DFT results

Ca6Sn3S10 (space group I-4m2) was studied in DFT-r2SCAN, where its net moment equals 0.00 μB per atom.
HfMnB4 (space group Pbam) was studied in DFT-r2SCAN, where its net moment equals 0.00 μB per atom.